With GGA-PBEsol, we obtain for MgSc2Ag (Fm-3m) a lowest optical phonon at the zone centre (negative if imaginary) of 95.98 cm⁻¹, an electron-phonon coupling constant λ of 0.447 and an electrons' mean free path at 300 K of 3.275 nm. With GGA-PBEsol, we obtain for Si3Se4 (C2/m) a lowest optical phonon at the zone centre (negative if imaginary) of 88.72 cm⁻¹. Calculations on WC-type NbN (P-6m2) (-1% uniaxial strain along [11-20]) with AM05 yield a lowest optical phonon at the zone centre (negative if imaginary) of 531.4 cm⁻¹. With DFT-LDA, we obtain for NbRh (P4/mmm) (biaxial ε∥ = +1.6%, (100) plane) a lowest optical phonon at the zone centre (negative if imaginary) of 152.1 cm⁻¹.